Simulation summary

r²SCAN+rVV10 gives the band of the antisymmetric Si-O stretch of O bonded to C and Si (mixed with the O-C stretch of CH3 bonded to O; 2 modes per cell) at the reacting site after the step O-H* + Si(nPr)(OMe)3 → O-Si(OMe)3* + C3H8 on α-cristobalite SiO2(101) surface with 4.9 single silanol groups per nm² (cell area 1.6 nm²) (remark: such values missed their lab check in r2SCAN+rVV10; the product may have lower forms) an intensity-weighted band centre (harmonic) of 848 cm^-1 and a harmonic frequency with H replaced by D of 760 cm^-1.